DFT results

Crystal & Symmetry & Theory & Refractive index at 589 nm (along a) & Refractive index at 589 nm (along b) & Refractive index at 589 nm (along c) \\
\hline
CuInSnSe4 & Imma & r²SCAN+rVV10 shifted to the HSE06 gap & 3.04 & 3.20 & 3.31 \\